Computed values

RPBE on rescaled r2SCAN geometries gives one I atom captured by the Ni monovacancy in NiAl [Pm-3m] (remark: not checked against measurements; the lowest interstitial has a host atom off its site, which may take a high barrier to reach; the small cell strains the interstitial, raising its energy) a base-10 logarithm of the number of vacancies per host atom needed to bind half of the iodine atoms at 100 °C of -49.9, a base-10 logarithm of the number of vacancies per host atom needed to bind half of the iodine atoms at 400 °C of -26.9 and a base-10 logarithm of the number of vacancies per host atom needed to bind half of the iodine atoms at 800 °C of -16.2.